Computed values

DFT-r2SCAN gives an O atom (neighbours Ga at 1.86 Å (which has 3 O), In at 2.12 Å (5 O), In at 2.19 Å (5 O); 3.13 Å from the defect) at an O vacancy (charge 0; the missing O was bonded to 1 In, 1 Ga and 2 Zn; nearest metals Ga at 1.5 Å, In at 1.9 Å, Zn at 2.4 Å, Zn at 2.5 Å and Zn at 3.6 Å) in InGaZnO₄ (amorphous, low density, 5.24 g/cm³) (remark: such values missed their lab check; a learned potential made the glass) an oxygen-17 quadrupolar coupling C_Q of 5.51 MHz and a η (EFG) of 0.36.